DFT results

When a free-standing (100) film of 6 cation layers cut from polar orthorhombic (Pca21) Hf0.5Zr0.5O2 (polar axis c, Hf and Zr in alternate planes, at -3% biaxial strain, bare) is calculated with HSE06 on r2SCAN+rVV10 geometries (remark: not checked against measurements; the k-mesh can miss a band edge), the electron affinity χ of the positively poled surface, referenced to the bulk conduction band minimum is 3.05 eV and the bulk-referenced electron affinity (negative polarization face) is 3.23 eV.
When a free-standing (100) film of 6 cation layers cut from monoclinic (P21/c) ZrO2 (with 2 NH3 taken up on each face per 28 Å² cell) is calculated with HSE06 on r2SCAN+rVV10 geometries (remark: not checked against measurements; sensitive to the arrangement of H; the k-mesh can miss a band edge), the EA (bulk band edge, mean of both faces) is -0.08 eV.
When a T-phase (P42/nmc) HfO2 (101) film with 4 layers of metal ions and vacuum on both sides (indices defined for lattice constants 3.6, 3.6, 5.2 Å, nothing adsorbed) is calculated with r2SCAN+rVV10 (remark: not checked against measurements; the k-mesh can miss a band edge), the EA (bulk band edge, mean of both faces) is 2.51 eV.
We ran one-shot HSE06 on r2SCAN+rVV10 orbitals and geometries on a (100) slab in vacuum with 4 cation layers cleaved from bulk rock-salt GaN (space group Fm-3m) (no adsorbates) (remark: not checked against measurements; the k-mesh can miss a band edge) and found that its EA (bulk band edge, mean of both faces) is 3.45 eV.